Calculated properties

Formula & Symmetry & System & Method & Result \\
\hline
ZrTiNbGa & Cmm2, #35 & - & rVV10 & theoretical energy band gap 0.00 eV \\
Zr3TiN4 & Pmm2, #25 & - & DFT (r2SCAN) & electron-phonon resistivity at 300 K 25.3 μΩ·cm \\
In4NP3 & R3m, #160 & +1% biaxial strain in the (0001) plane & HSEsol & V/N 22.7 Å³ per atom \\
MgYInCu & F-43m & - & HSE03 & theoretical energy band gap 0.00 eV \\